Simulation summary

Q: What does vdW-DF2 give for tetragonal Cu₅NiPt₂ (P4̄m2) (remark: doubtful: it includes the strain energy of another functional's geometry)?
A: The E_f is 0.00 eV/atom.

Task: estimate the r²SCAN result for orthorhombic PdRb₂P₂(1 0 0) surface (Cmcm) (film thickness 9.7 Å).
Answer: vacuum work function 2.41 eV

Q: What does HSE give for tetragonal GaSrBa₂ (P4/mmm)?
A: The DOS within ~0.2 eV of E_F is 0.610 states/eV per atom and the mean Fermi velocity ⟨v_F⟩ is 4.032 10⁵ m/s.

Task: estimate the r²SCAN result for tetragonal Rh₄MnTi₅(1 0 1) surface (P4/mmm) (film thickness 8.7 Å) (remark: doubtful).
Answer: DOS within ~0.2 eV of E_F 0.673 states/eV per atom, spin polarisation of the electronic states near the Fermi level -5.34 % and highest spin moment of any atom 3.948 Bohr magnetons